DFT results

RaCu(PO4)F (P212121) by r2SCAN+U (remark: without scattering by spins) → BTE-calculated LTC along the a axis at 300 K using r2SCAN+U 1.57 W/mK, b-axis lattice thermal conductivity κl at T = 300 K from Boltzmann transport theory at the r²SCAN+U level 1.97 W/mK, κph ∥ c (300 K, BTE, r2SCAN with Hubbard U) 1.77 W/mK, largest eigenvalue of κ_lat (r2SCAN+U, phonon BTE, T = 300 K) 1.97 W/mK, directionally averaged isotopically pure lattice thermal conductivity κ_lat at 300 K from the Boltzmann transport equation with r²SCAN+U 1.78 W/mK
Zn2GeSiP4 (I-4) by HSE06 → mean atomic volume 19.6 Å^3/atom
Lu2UO6 (Immm) by r2SCAN → density ρ 10.49 g/cm³, formation energy ΔEcp relative to the most competing phases -51 meV/atom, cohesion energy 7.16 eV/atom
ZnSnSbP (Cc) by r2SCAN → formation energy from the elements -0.17 eV/atom